DFT results

According to GGA-PBEsol, ordered Mg0.25Hg0.75O (I4/mmm) has a N(E) within ~0.2 eV of E_F of 0.104 states/eV per atom, a Voigt–Reuss–Hill shear modulus of 28.44 GPa, a VRH-averaged elastic modulus E of 79.27 GPa, a second-order elastic constant C11 of 192.7 GPa, a second-order elastic constant C12 of 151.3 GPa and a second-order elastic constant C13 of 99.29 GPa.
At the r²SCAN level, Y2InCu3O6 (C2/m) (at 4 GPa) shows a theoretical lowest direct bandgap of 2.282 eV.
According to HSE, the Ag-Ta-W-Mo compound AgTaWMo (Pmmm) (remark: without LO-TO splitting) has a highest optical phonon frequency at Γ of 252 cm⁻¹.
According to WC, cobalt boride (CoB) (Pnma) has a N(E) within ~0.2 eV of E_F of 0.208 states/eV per atom.
At the GFN1-xTB (tight binding) level, AlIn3NAs3 (Pmm2) (pressure: 2 GPa) (remark: doubtful: it relaxed to a cell whose proportions differ from the given one's by over 8%; without LO-TO splitting) shows a highest optical phonon frequency at Γ of 445 cm⁻¹.
According to r²SCAN, the La-Pt-Au compound LaPt2Au (C2/m) has a N(E) within ~0.4 eV of E_F of 0.309 states/eV per atom.
At the r²SCAN level, rhombohedral TiBaO3 (pressure: 10 GPa) (remark: doubtful: two programs disagree under PBEsol) shows a softest optical mode frequency at q = 0 (negative if unstable) of 54.05 cm⁻¹.
According to GGA-PBEsol, wurtzite BAs has a direction-averaged n(0) of 3.117 and a signed birefringence (n_ε − n_ω) of 0.101. When BAs (zincblende, F-43m) is measured, the refractive index is 3.04 (at 908 nm).
At the r²SCAN level, SrAl2S2Se2 (Cccm) (remark: without LO-TO splitting) shows a highest optical phonon frequency at Γ of 485 cm⁻¹.
According to LAK, ScAlN2 (R3m) (-1% biaxial strain in the (11-20) plane) has a theoretical lowest direct bandgap of 3.756 eV.
At the HSE level, ordered Cd0.4Zn0.6S0.4Se0.6 (R3m) (-1% equibiaxial strain in (11-20)) (remark: without LO-TO splitting) shows a highest optical phonon frequency at Γ of 328 cm⁻¹.
At the r²SCAN level, ThSi2-type YSi2 (I4_1/amd) (under uniaxial strain of +3% in the [100] direction, other dimensions fixed) shows a softest optical mode frequency at q = 0 (negative if unstable) of 97.46 cm⁻¹.
According to r2SCAN+D4+SOC, InB3P3Sb (R3m) has a N(E) within ~0.2 eV of E_F of 0.118 states/eV per atom.
At the r²SCAN level, calcium zirconium nitride (CaZrN2) (R-3m) (pressure: 4 GPa) shows a theoretical lowest direct bandgap of 1.429 eV.
According to GGA-PBEsol, the Mg-La-Zn-In compound MgLaZn2In (I-4m2) has a N(E) within ~0.2 eV of E_F of 0.607 states/eV per atom, a Voigt–Reuss–Hill shear modulus of 38.95 GPa, a VRH-averaged elastic modulus E of 97.28 GPa, a second-order elastic constant C11 of 111.9 GPa, a second-order elastic constant C12 of 30.42 GPa and a second-order elastic constant C13 of 48.99 GPa.
At the r2SCAN+rVV10+SOC level, K4CaSnSe2Te2 (Pm) (on the lattice of K4SnPbSe2Te2) shows a theoretical lowest direct bandgap of 1.437 eV.
At the B3PW91 level, B6NP5 (Pmm2) shows a theoretical lowest direct bandgap of 2.261 eV.
According to EAM (force field), the Cu-Ni-Co compound Cu2NiCo (P4/mmm) (remark: without LO-TO splitting) has a highest optical phonon frequency at Γ of 302 cm⁻¹.
At the GGA-PBEsol level, Ga2Al2N3Sb (C2) shows a N(E) within ~0.2 eV of E_F of 0.056 states/eV per atom, a Voigt–Reuss–Hill shear modulus of 64.13 GPa, a VRH-averaged elastic modulus E of 164.4 GPa, a Poisson's ratio (Hill) of 0.282, a v_L (polycrystal) of 6.356 km s⁻¹ and a polycrystalline transverse sound velocity of 3.503 km s⁻¹.
According to DFT-LDA, ordered Sn0.25Si0.25Ge0.5 (Pmm2) (-0.8% [100] uniaxial strain) has a cell volume per atom of 24 Å³ per atom.
According to LDA+SOC, the Ta-Ru compound Ta3Ru (P4/mmm) has a theoretical VBM–CBM gap of 0.0 eV.
According to r2SCAN+rVV10, AuC2N3 (Cmcm) (+2.4% equibiaxial strain in (001)) has an elastic strain energy of 1.821 meV atom⁻¹ and a mean in-plane stress σ_∥ (positive = tensile) of 0.835 GPa.
At the rVV10 level, vanadium molybdenum telluride (V2MoTe6) (C2/m) (-1.5% [010] uniaxial strain) shows a softest optical mode frequency at q = 0 (negative if unstable) of 54.40 cm⁻¹.
According to r2SCAN+D3(BJ)-ATM, Ta2K3AsO9 (P-3m1) has a ΔH_f of -2.5 eV atom⁻¹.
According to DFT-LDA, B4N3P (Pm) has an electron effective mass m* of 0.43 m₀.
At the PET-OMAD-S (machine-learned potential) level, ordered BeSe0.5S0.5 (Cmmm) shows a cell volume per atom of 16 Å³ per atom.
At the HSE level, the Pt-Zn compound Pt7Zn (Fm-3m) shows a theoretical VBM–CBM gap of 0.0 eV.
At the MS2 level, niobium cobalt silicide (NbCoSi) (F-43m) (using the VCoSi cell parameters) shows a largest on-site spin moment of 0.000 Bohr magnetons.
At the HSE level, the Hf-Fe-Ir-Al compound HfFeIrAl (F-43m) shows a softest optical mode frequency at q = 0 (negative if unstable) of 189.8 cm⁻¹.
At the r²SCAN level, lutetium oxide (LuO2) (P-1) shows a mass density of 9.163 g/cm³, a mean nearest-neighbour (NN) spacing of 1.995 angstrom, a unit-cell edge length a of 3.643 angstrom, a cell length b of 5.486 angstrom, a c-axis length of 6.348 angstrom and a mean first-shell distance ⟨R⟩ for the Lu site of 2.264 angstrom.
According to GGA-PBEsol, lead magnesium tin sulfide (Pb2MgSnS4) (P2/m) (using the Pb2MgSnSe4 cell parameters) (remark: doubtful: the gap is so narrow that the bands may be crossed or inverted) has a theoretical lowest direct bandgap of 0.087 eV.
According to r²SCAN, the Ba-Sr-Ag-Bi compound BaSrAgBi (F-43m) (+4.5% equibiaxial strain in (111)) (remark: without LO-TO splitting) has a highest optical phonon frequency at Γ of 101 cm⁻¹.